Calculated properties

crystal, symmetry, system, method, result, experimental value
cubic lanthana, -, -, r2SCANh, calculated least direct gap 4.85 eV, "La2O3 (C-form, Ia-3): optical gap 5.6 eV (film, onset of strong absorption, UV absorption edge)"
cubic mercury(II) fluoride, -, -, revPBE+D3, calculated least direct gap 1.05 eV, -
cubic magnesium germanide, -, geometry optimized with r2SCAN, DD-r2SCANH with spin-orbit coupling, calculated band gap 0.6 eV, "band gap 0.57 eV (0 K, indirect)"
thallium vanadium sulfide (Tl3VS4), I-43m, -, r2SCAN0, calculated least direct gap 3.80 eV, "band gap 1.76 eV (cubic, photoconductivity)"